Compound  Case  Theory  Remark  Result
AlMe3 adsorbed on bare monoclinic HfO2(-111)  coverage 0.76 per nm², intact  HSE06-D3//r2SCAN+rVV10  not checked against measurements; counts from the monomer, though the vapour can be largely dimers  adsorption energy (negative if bound) -2.49 eV
gaseous CF3CF2CHF2  name: 1,1,1,2,2,3,3-heptafluoropropane  binary-encounter-Bethe (BEB) theory on Hartree-Fock orbitals with an ωB97M-V threshold  not checked against measurements; its ionization threshold is unsure  electron energy at the peak of the ionization cross section 126 eV